First-principles data

hexagonal Ti₄CoAlN₂ (P-6m2), -3% strain applied along the [0001] axis / WC / density of states within about 0.2 eV of the Fermi level: 0.688 states/eV per atom / energy relative to the unstrained cell: 9.928 meV/atom / uniaxial stress, positive in tension: -8.756 GPa
MoRu (Pm-3m) / PBE (remark: doubtful) / net moment: 0.41 μB per atom